First-principles data

LiCu(CN)2 (space group R-3m, No. 166)
functional: r2SCAN
ΔHf: -0.06 eV per atom

Ba2Cr3NiAs4 (space group C2/m)
functional: r2SCAN
ΔHf: -0.72 eV per atom